[DFT-PBEsol] Mn3Pt in P-4m2, -0.8% uniaxial strain along [100]: total magnetic moment per atom = 0.00 μB/atom
[DFT-PBEsol] Cs₂FeBrF₆ in I4/mmm, no. 139, magnetic moments reversed on every other (001) plane: total magnetic moment per atom = 0.00 μB/atom